First-principles data

| crystal | symmetry | system | method | mean distance to the nearest neighbour [Å] | distance between the film's outermost nuclei [Å] | shortest distance between two atoms [Å] |
|---|---|---|---|---|---|---|
| Pb2SnSe3 | P-3m1 | (11-20) surface, 4.3 Å film | r2SCAN | 2.787 | 2.111 | 2.733 |
| fluorite-type Al2Cu (110) | - | 6.1 Å film | PBEsol | 2.473 | 4.030 | 2.471 |
| AuCu3-type YIn3 (111) | Pm-3m | 7.9 Å film | PBEsol | 3.153 | 5.521 | 3.141 |
| hcp Ni (10-10) | P63/mmc | 4.3 Å film | PBE | 2.422 | 2.481 | 2.422 |